At the DFT-PBEsol level, a neutral carbon vacancy (V_{C}) (site 3 of 3) in monoclinic Zr6C5 (#12) (supercell size: 33 atoms, chemical potential limit: C-rich) shows a defect formation energy of 1.81 eV.

At the MACE-MPA-0 (machine-learned potential) level, tetragonal BaMgO2 (#129) shows a volume of 15.8 Å³ per atom.

According to HISS, a zirconium substitutional on lanthanum (Zr_{La}) (next to 7 Ga) in orthorhombic La4RhGa3 (#25) (1/16 substitution) has a density of states within about 0.4 eV of the Fermi level of 0.670 states/eV per atom.

At the HSEsol level, a free-standing 2D crystal of InSiTeS2 (remark: doubtful: it includes the strain energy of another functional's geometry) shows an energy of mixing from InSiTe3 and InSiS3 as such sheets of 13.32 meV/atom.

According to r2SCAN+D3(BJ), a (010) slab of orthorhombic Sc3As2 (#62) (thickness t = 5.8 Å) has a work function of 3.58 eV.

According to MACE-MPA-0 (machine-learned potential), TaNbC2 (P4/nmm) (remark: without LO-TO splitting) has a top optical phonon of 606 cm⁻¹.

At the HISS level, the neutral selenium self-interstitial (Se_{i}) in monoclinic Hf3Se4Te2 (#12) (periodic cell with 27 atoms) shows a calculated widest gap near the Fermi level of 1.018 eV and a calculated gap between filled and empty levels of 1.018 eV.

According to GAM, monoclinic IrCo2 (#12) (remark: doubtful) has a volume of 12.4 Å³ per atom.